First-principles data

According to transition-state theory on optB88-vdW//r2SCAN+rVV10, the reaction C4H12NOSi* + H* → C4H13NOSi at a full inhibitor layer of bis(dimethylamino)dimethylsilane (bound by SiMe2(NMe2)2 + H* → SiC4H12N* + C2H7N; 1.7 per nm²) on amorphous HfO2 with 6.7 OH per nm² (1.19 nm² cell) (remark: r2SCAN+rVV10 missed its lab check on layers' densities and losses; one patch of a glass that a learned potential made) has an Arrhenius parameter E_a for the forward rate constant at 250 °C of 0.99 eV, a common logarithm of the forward-reaction rate coefficient in s⁻¹ at 250 °C of 1.8, a log10 of the reverse rate constant in s⁻¹ at 250 °C of 12.7, an Arrhenius activation energy of the gaseous product's desorption step, 250 °C of 1.61 eV and a log10(k_des/s⁻¹) of the gaseous product at 250 °C of 4.7.